HSE06 run on w-aluminum nitride, magnesium dopant on an aluminum site neighboring a hafnium dopant on an aluminum site (Mg(Al)–Hf(Al)), charge -1, spin 1/2, about Cs symmetry, nucleus: Al with 4 N at 1.87 to 1.90 Å, 5.27 Å from the atom with the most spin finished: quadrupole coupling eQVzz/h of ²⁷Al = 2.20 MHz, field-gradient asymmetry η = 0.29, net spin on the atom (in its Voronoi cell) = 0.009 electrons, net s spin on the atom (in its PAW sphere) = 0.002 electrons, net p spin on the atom (in its PAW sphere) = 0.002 electrons, net d spin on the atom (in its PAW sphere) = 0.001 electrons
HSE06 run on alpha-aluminum oxide, calcium dopant on an aluminum site neighboring a carbon dopant on an oxygen site (Ca(Al)–C(O)), charge -1, spin 1, about C1 symmetry, nucleus: Al with 5 O at 1.85 to 1.98 Å and 1 C at 2.08 Å, 2.08 Å from the atom with the most spin finished: quadrupole coupling eQVzz/h of ²⁷Al = -3.46 MHz, field-gradient asymmetry η = 0.57, net spin on the atom (in its Voronoi cell) = 0.063 electrons, net s spin on the atom (in its PAW sphere) = 0.009 electrons, net p spin on the atom (in its PAW sphere) = 0.020 electrons, net d spin on the atom (in its PAW sphere) = 0.014 electrons
r2SCAN on HSE06 geometries run on beta-silicon carbide, boron dopant on a silicon site neighboring an aluminum dopant on a silicon site (B(Si)–Al(Si)), 3C polytype, charge -1, spin 1/2, about Cs symmetry, nucleus: Al with 4 C at 1.96 to 2.12 Å, part of the defect, 2.12 Å from the atom with the most spin finished: quadrupole coupling eQVzz/h of ²⁷Al = 11.3 MHz, net spin on the atom (in its Voronoi cell) = 0.055 electrons